Calculated properties

| Compound | System | Method | Remark | Electron barrier (interface that the polarization points away from) [eV] | Electron barrier (interface that the polarization points toward) [eV] | Hole barrier (interface that the polarization points away from) [eV] | Hole barrier (interface that the polarization points toward) [eV] |
|---|---|---|---|---|---|---|---|
| short-circuited metal-insulator-metal stack (metal: Mo(110), insulator: wurtzite Al<sub>0.67</sub>Sc<sub>0.33</sub>N(0001)) | 8 cation planes thick, ordered alloy with zigzag chains of the rarer cation, bcc Mo strained to fit the film, single domain, with 1/3 F added for each outermost cation at its top interface, polarized toward the top interface | r2SCAN+rVV10 | the same calculation in HSE06 missed its lab check | 1.01 | 1.37 | 2.31 | 1.95 |